First-principles data

formula  space group  theory  result
FeCr₃S₆  P31m  r2SCAN meta-GGA  mean atomic volume 18.4 Å3/atom
Cs2Li3I5  C2/m  r²SCAN+rVV10  heat of formation -1.54 eV per atom